{"compound": "Mo(110) (clean surface)", "system": "S atom (in CH3OS; bonded to O and C, and to 2 Mo of the surface) of reacted MeSO3H (split into CH3OS (on Mo), O (on Mo) and OH (on Mo)), 0.89 nm⁻² coverage", "method": "PBEsol ΔSCF on r2SCAN+rVV10 geometries", "remark": "not checked against measurements; other products may be lower", "core-level S 2p3/2 binding-energy shift (relative to S bonded to 3 O and C in gaseous MeSO3H, after adding the adsorbate-free surface's work function) [eV]": -5.44}